DFT results

## cesium iron titanium oxide CsFeTi₂O₆ in C2/c, monoclinic
r²SCAN+U shifted to the HSE06 gap results
static refractive index n(0): 1.92
ε_∞: 3.70
n(589 nm): 1.98
optical birefringence (λ → ∞): 0.091
birefringence (λ = 589 nm): 0.107
Abbe value: 21

## barium aluminum iridium oxide Ba₄AlIr₂O₁₀ in Cmc2₁, orthorhombic
r²SCAN shifted to the HSE06 gap results
static refractive index n(0): 2.74
ε_∞: 7.49
n(589 nm): 1.87
optical birefringence (λ → ∞): 0.479
birefringence (λ = 589 nm): 1.055
photon energy at which the direct absorption coefficient reaches 1 μm⁻¹: 1.19 eV

## francium potassium iodide Fr₂KI₃ in P3̄m1, trigonal
r²SCAN+rVV10 shifted to the HSE06 gap results
static refractive index n(0): 1.73
ε_∞: 2.99
n(589 nm): 1.77
optical birefringence (λ → ∞): 0.010
birefringence (λ = 589 nm): 0.012
Abbe value: 27

## V2O3F3 in C2
r²SCAN+U shifted to the HSE06 gap results
static refractive index n(0): 2.19
ε_∞: 4.82
n(589 nm): 2.34
optical birefringence (λ → ∞): 0.721
birefringence (λ = 589 nm): 0.869
Abbe value: 10

## C₁₀H₁₁ClN₃O₄P in P1̄, triclinic
r²SCAN+rVV10 shifted to the HSE06 gap results
static refractive index n(0): 1.77
ε_∞: 3.14
n(589 nm): 1.84
optical birefringence (λ → ∞): 0.503
birefringence (λ = 589 nm): 0.613
Abbe value: 13

## Mn₂PS₆ in P3̄1m, trigonal
r²SCAN+rVV10 shifted to the HSE06 gap results
static refractive index n(0): 4.88
ε_∞: 23.8
n(589 nm): 3.73
optical birefringence (λ → ∞): 2.271
birefringence (λ = 589 nm): 0.195
photon energy at which the direct absorption coefficient reaches 1 μm⁻¹: 0.37 eV

## cesium thallium beryllium bromide CsTlBeBr₄ in P2₁/m, monoclinic
r²SCAN+rVV10 shifted to the HSE06 gap results
static refractive index n(0): 1.90
ε_∞: 3.61
n(589 nm): 1.95
optical birefringence (λ → ∞): 0.045
birefringence (λ = 589 nm): 0.053
Abbe value: 26

## zinc molybdenum oxide ZnMoO₄ in P2₁/c, monoclinic
r²SCAN shifted to the HSE06 gap results
static refractive index n(0): 2.01
ε_∞: 4.02
n(589 nm): 2.06
optical birefringence (λ → ∞): 0.020
birefringence (λ = 589 nm): 0.021
Abbe value: 28

## cadmium cobalt chloride Cd₃CoCl₈ in R3̄m, rhombohedral
r²SCAN+U+rVV10 shifted to the HSE06 gap results
static refractive index n(0): 1.84
ε_∞: 3.38
n(589 nm): 1.87
optical birefringence (λ → ∞): 0.049
birefringence (λ = 589 nm): 0.053
Abbe value: 39

## radium lanthanum iron oxide RaLa₂Fe₂O₇ in I4/mmm, tetragonal
r²SCAN+U shifted to the HSE06 gap results
static refractive index n(0): 2.18
ε_∞: 4.77
n(589 nm): 2.26
optical birefringence (λ → ∞): 0.037
birefringence (λ = 589 nm): 0.039
Abbe value: 21

## lead indium fluoride PbInF₄ in P1̄, triclinic
r²SCAN shifted to the HSE06 gap results
static refractive index n(0): 1.79
ε_∞: 3.21
n(589 nm): 1.84
optical birefringence (λ → ∞): 0.025
birefringence (λ = 589 nm): 0.031
Abbe value: 21

## C₁₄H₁₅NO₄ in P1̄, triclinic
r²SCAN+rVV10 shifted to the HSE06 gap results
static refractive index n(0): 1.79
ε_∞: 3.19
n(589 nm): 1.86
optical birefringence (λ → ∞): 0.381
birefringence (λ = 589 nm): 0.487
Abbe value: 11

## Mn2O3 in P-1
r²SCAN+U shifted to the HSE06 gap results
static refractive index n(0): 2.35
ε_∞: 5.53
n(589 nm): 2.58
optical birefringence (λ → ∞): 0.106
birefringence (λ = 589 nm): 0.150
photon energy at which the direct absorption coefficient reaches 1 μm⁻¹: 2.67 eV
observed: Mn2O3 (Ia-3): refractive index 2.33 (at 589 nm, only one index listed)

## C₃H₁₀Cl₂N₂ in P2₁/c, monoclinic
r²SCAN+rVV10 shifted to the HSE06 gap results
static refractive index n(0): 1.64
ε_∞: 2.70
n(589 nm): 1.66
optical birefringence (λ → ∞): 0.088
birefringence (λ = 589 nm): 0.093
Abbe value: 57

## Rb2AlHF4 in P4/mmm
r²SCAN shifted to the HSE06 gap results
static refractive index n(0): 1.42
ε_∞: 2.02
n(589 nm): 1.43
optical birefringence (λ → ∞): 0.037
birefringence (λ = 589 nm): 0.040
Abbe value: 79

## VHP₂O₇ in P2₁, monoclinic
r²SCAN+U shifted to the HSE06 gap results
static refractive index n(0): 1.65
ε_∞: 2.72
n(589 nm): 1.67
optical birefringence (λ → ∞): 0.077
birefringence (λ = 589 nm): 0.088
Abbe value: 37

## KGdFeO3 in Cmcm
r²SCAN+U shifted to the HSE06 gap results
static refractive index n(0): 1.87
ε_∞: 3.49
n(589 nm): 1.92
optical birefringence (λ → ∞): 0.113
birefringence (λ = 589 nm): 0.121
photon energy at which the direct absorption coefficient reaches 1 μm⁻¹: 3.26 eV

## ZnCu₂SiSe₄ in I4̄, tetragonal
r²SCAN shifted to the HSE06 gap results
static refractive index n(0): 2.73
ε_∞: 7.43
n(589 nm): 3.09
optical birefringence (λ → ∞): 0.012
birefringence (λ = 589 nm): 0.036
photon energy at which the direct absorption coefficient reaches 1 μm⁻¹: 2.01 eV

## francium bismuth fluoride FrBiF₆ in R3̄, rhombohedral
r²SCAN shifted to the HSE06 gap results
static refractive index n(0): 1.54
ε_∞: 2.37
n(589 nm): 1.56
optical birefringence (λ → ∞): 0.007
birefringence (λ = 589 nm): 0.006
Abbe value: 44

## Ag₂YIO₆ in R3̄, rhombohedral
r²SCAN shifted to the HSE06 gap results
static refractive index n(0): 2.01
ε_∞: 4.06
n(589 nm): 2.06
optical birefringence (λ → ∞): 0.037
birefringence (λ = 589 nm): 0.044
Abbe value: 30

## Bi₂AcO₄Br in P4/mmm, tetragonal
r²SCAN shifted to the HSE06 gap results
static refractive index n(0): 2.27
ε_∞: 5.13
n(589 nm): 2.37
optical birefringence (λ → ∞): 0.169
birefringence (λ = 589 nm): 0.201
photon energy at which the direct absorption coefficient reaches 1 μm⁻¹: 3.14 eV

## magnesium beryllium telluride MgBe₂Te₃ in Cc, monoclinic
r²SCAN+rVV10 shifted to the HSE06 gap results
static refractive index n(0): 2.50
ε_∞: 6.27
n(589 nm): 2.65
optical birefringence (λ → ∞): 0.013
birefringence (λ = 589 nm): 0.016
Abbe value: 14

## SrPa2S6 in P-31m
r²SCAN+rVV10 shifted to the HSE06 gap results
static refractive index n(0): 2.40
ε_∞: 5.75
n(589 nm): 2.59
optical birefringence (λ → ∞): 0.207
birefringence (λ = 589 nm): 0.278
Abbe value: 8.3

## RbTlBiBr6 in P312
r²SCAN+rVV10 shifted to the HSE06 gap results
static refractive index n(0): 2.20
ε_∞: 4.84
n(589 nm): 2.27
optical birefringence (λ → ∞): 0.104
birefringence (λ = 589 nm): 0.058
photon energy at which the direct absorption coefficient reaches 1 μm⁻¹: 0.87 eV

## CrP₃O₉ in Cc, monoclinic
r²SCAN+U shifted to the HSE06 gap results
static refractive index n(0): 1.64
ε_∞: 2.69
n(589 nm): 1.66
optical birefringence (λ → ∞): 0.028
birefringence (λ = 589 nm): 0.031
Abbe value: 59

## copper nickel oxide Cu₂NiO₃ in Pmmn, orthorhombic
r²SCAN+U shifted to the HSE06 gap results
static refractive index n(0): 2.52
ε_∞: 6.35
n(589 nm): 2.73
optical birefringence (λ → ∞): 0.699
birefringence (λ = 589 nm): 0.946
Abbe value: 8.4

## SbS2 in P21
r²SCAN+rVV10 shifted to the HSE06 gap results
static refractive index n(0): 3.16
ε_∞: 9.98
n(589 nm): 3.82
optical birefringence (λ → ∞): 0.268
birefringence (λ = 589 nm): 0.674
photon energy at which the direct absorption coefficient reaches 1 μm⁻¹: 1.84 eV

## Sr5CaSb4 in C2/m
r²SCAN+rVV10 shifted to the HSE06 gap results
static refractive index n(0): 2.99
ε_∞: 8.95
n(589 nm): 3.57
optical birefringence (λ → ∞): 0.245
birefringence (λ = 589 nm): 0.404
photon energy at which the direct absorption coefficient reaches 1 μm⁻¹: 0.77 eV

## BaNb₂O₁₁P₂ in R3̄c, rhombohedral
r²SCAN shifted to the HSE06 gap results
static refractive index n(0): 1.91
ε_∞: 3.67
n(589 nm): 1.96
optical birefringence (λ → ∞): 0.004
birefringence (λ = 589 nm): 0.009
Abbe value: 25

## NaErP2S6 in P-1
r²SCAN shifted to the HSE06 gap results
static refractive index n(0): 2.29
ε_∞: 5.26
n(589 nm): 2.39
optical birefringence (λ → ∞): 0.209
birefringence (λ = 589 nm): 0.233
Abbe value: 18

## ordered CsSr₀.₅Ca₀.₅Br₃ in Fm3̄m, cubic
r²SCAN+rVV10 shifted to the HSE06 gap results
static refractive index n(0): 1.71
ε_∞: 2.91
n(589 nm): 1.73
Abbe value: 35
photon energy at which the direct absorption coefficient reaches 1 μm⁻¹: 5.82 eV
calculated absorption threshold measured from the band-gap energy: 0.26 eV

## CaMnO2 in Pmmn
r²SCAN+U shifted to the HSE06 gap results
static refractive index n(0): 1.94
ε_∞: 3.78
n(589 nm): 1.98
optical birefringence (λ → ∞): 0.024
birefringence (λ = 589 nm): 0.029
Abbe value: 34